We ran SCAN on hexagonal Mg$_3$S$_2$Se (space group P$\bar{6}$m2) and found that its formation energy per atom is -1.50 eV per atom. When BiSbTe3 (space group R-3m) (R-3m order with 33% unlike pairs) is calculated with revPBE+D3(BJ), the calculated VBM–CBM gap is 0.00 eV.